r2SCAN+rVV10 gives Ge34Sb5 (P-1) an E_hull (compound itself excluded from the hull) of 61 meV atom⁻¹.